First-principles data

Formula, Theory, "Zr-L bond length in the reactant (L = leaving ligand, bound through N) [Å]", Total Wiberg-Mayer bond index to the leaving ligand, Compliance-based force constant of the bond that breaks [N/m], q_Bader(leaving ligand) in the reactant [e], Electronic bond dissociation energy without fragment relaxation [kJ mol⁻¹]
gas-phase reaction ZrF4(NH2Me) → ZrF4 + MeNH2, PBE0-D3(BJ), 2.437, 0.30, 84, 0.09, 129
gas-phase reaction Zr(NMe2)4(NHMe2) → Zr(NMe2)4 + HNMe2, PBE0-D3(BJ), 2.559, 0.21, 50, 0.03, 93